Calculations on the adsorbed product of the step CoCp(CO)2 → Co(C5H5)(CO)* + CO* on bare Cu(100) (coverage 0.99 per nm²) with r2SCAN on r2SCAN+rVV10 geometries (remark: the product may have lower forms) yield a work function with the adsorbate of 4.20 eV.